* rhombohedral SSb2Tl2 [R-3m, rhombohedral]: r²SCAN+rVV10 formation enthalpy -0.23 eV/atom
* triclinic GeSSe2(101) [P-1, triclinic]: DFT-r2SCAN E_surf 0.05 J/m2